* Na3TaSe3S (space group Cm): DFT (PBEsol) electron effective mass m* 0.98 mₑ
* Be2Sn2P3Sb (space group C2): DFT (PBEsol) (remark: doubtful: the gap is so narrow that the bands may be inverted) electron effective mass m* 0.31 mₑ
* Cs2Ag2SeTe (space group P4mm): vdW-DF electron effective mass m* 0.18 mₑ
* CaZnAsCl (space group R-3m): rVV10 electron effective mass m* 0.12 mₑ